First-principles data

compound	space group	functional	result
Ba3SbP	Cmmm	r2SCAN+rVV10	average Ba Bader charge 1.27 e; average Sb Bader charge -1.87 e; average P Bader charge -1.92 e
Sr6GaSi2	Immm	r2SCAN	average Sr Bader charge 1.16 e; average Ga Bader charge -2.28 e; average Si Bader charge -2.02 e
Sr2GeO4	Pnma	r2SCAN	average Sr Bader charge 1.64 e; average Ge Bader charge 2.36 e; average O Bader charge -1.41 e
BaPd2Ge2	Cmcm	r2SCAN	average Ba Bader charge 1.35 e; average Pd Bader charge -0.58 e; average Ge Bader charge -0.09 e
LaCoGe3	Cmmm	r2SCAN	average La Bader charge 1.48 e; average Co Bader charge -0.39 e; average Ge Bader charge -0.36 e
CaPa2F11	Ibam	r2SCAN	average Ca Bader charge 1.74 e; average Pa Bader charge 3.15 e; average F Bader charge -0.73 e
NaCo(HCO2)3	C2	r2SCAN+U	average Na Bader charge 0.89 e; average Co Bader charge 1.50 e; average H Bader charge 0.04 e; average C Bader charge 1.74 e; average O Bader charge -1.29 e
Y2PdGe2	C2/m	r2SCAN	average Y Bader charge 1.62 e; average Pd Bader charge -1.01 e; average Ge Bader charge -1.12 e
YMgZnGa	F-43m	r2SCAN	average Y Bader charge 1.44 e; average Mg Bader charge 1.54 e; average Zn Bader charge -1.26 e; average Ga Bader charge -1.72 e
Zn5Ga2	I4/mmm	r2SCAN	average Zn Bader charge 0.01 e; average Ga Bader charge -0.03 e
Cs2PdAt6	Fm-3m	r2SCAN+rVV10	average Cs Bader charge 0.79 e; average Pd Bader charge 0.11 e; average At Bader charge -0.28 e
BaAg5Cd	I-4m2	r2SCAN	average Ba Bader charge 1.25 e; average Ag Bader charge -0.29 e; average Cd Bader charge 0.18 e
La2Cu3In5	Ibam	r2SCAN	average La Bader charge 1.48 e; average Cu Bader charge -0.54 e; average In Bader charge -0.27 e
ZrTaB2	Amm2	r2SCAN	average Zr Bader charge 1.50 e; average Ta Bader charge 0.86 e; average B Bader charge -1.18 e
Hf6P2N	C2/m	r2SCAN	average Hf Bader charge 1.00 e; average P Bader charge -2.03 e; average N Bader charge -1.96 e
Sc4CoRu2Sn	R-3m	r2SCAN	average Sc Bader charge 1.48 e; average Co Bader charge -1.09 e; average Ru Bader charge -1.82 e; average Sn Bader charge -1.17 e
Ti2NbIr	Ama2	r2SCAN	average Ti Bader charge 1.11 e; average Nb Bader charge 0.43 e; average Ir Bader charge -2.65 e
Rh2TaGe	I4/mmm	r2SCAN	average Rh Bader charge -0.63 e; average Ta Bader charge 1.45 e; average Ge Bader charge -0.19 e
BaMg2Al2N4	Cm	r2SCAN	average Ba Bader charge 1.36 e; average Mg Bader charge 1.68 e; average Al Bader charge 2.45 e; average N Bader charge -2.40 e
Ta2O5	P2/m	r2SCAN	average Ta Bader charge 3.07 e; average O Bader charge -1.23 e
NdOBr	P4/nmm	r2SCAN	average Nd Bader charge 2.15 e; average O Bader charge -1.38 e; average Br Bader charge -0.77 e
BiMnPaO6	P312	r2SCAN+U	average Bi Bader charge 1.99 e; average Mn Bader charge 2.00 e; average Pa Bader charge 3.00 e; average O Bader charge -1.16 e
Tb2Ni12P7	P-6	r2SCAN	average Tb Bader charge 1.60 e; average Ni Bader charge 0.11 e; average P Bader charge -0.64 e
MnPd3Al	Cmcm	r2SCAN	average Mn Bader charge 0.91 e; average Pd Bader charge -0.90 e; average Al Bader charge 1.79 e